Simulation summary

formula & space group & system & functional & remark & result \\
\hline
I-42m Cu2HgGeS4(110)/R-3m GeSb2Te4(0001) stack & - & - & r2SCAN+rVV10 with HSE06 band edges & this method missed its lab check & conduction band discontinuity ΔEc (positive if higher in Cu2HgGeS4) 0.13 eV \\
Mn2Ru(CN)6 & P-31m & for T = 300 K & DFT-r2SCAN & - & κL ∥ a (within one 100 nm grain) 2.5 W m-1 K-1; grain-interior phonon thermal conductivity parallel to b at 100 nm grain size 2.5 W m-1 K-1; phonon thermal conductivity in the c direction inside one 100 nm grain 3.3 W m-1 K-1 \\